Q: What does LAK on r²SCAN geometries give for an O atom (bonded to 1 In and 2 Zn; 2.91 Å from the defect) at an O vacancy (charge 0; the missing O was bonded to 1 In, 1 Ga and 1 Zn; nearest metals In at 1.6 Å, Ga at 1.7 Å, Zn at 2.2 Å, Zn at 3.0 Å and Ga at 3.6 Å) in am-InGaZnO<sub>4</sub> (remark: such values missed their lab check; a learned potential made the glass)?
A: The ¹⁷O QCC (C_Q) is 5.15 MHz.

Q: What does r²SCAN give for an O atom (bonded to 3 In and 1 Zn; 3.88 Å from the defect) at an O vacancy (charge +2; the missing O was bonded to 2 In and 2 Zn; nearest metals Zn at 2.2 Å, Zn at 2.4 Å, In at 2.5 Å, In at 2.7 Å and Ga at 2.9 Å) in In-Ga-Zn oxide (amorphous, 2:1:1 metal atomic ratio) (remark: such values missed their lab check; a learned potential made the glass; includes a lasting rearrangement of the glass)?
A: The ¹⁷O QCC (C_Q) is 1.61 MHz and the asymmetry parameter η of the electric field gradient tensor is 0.70.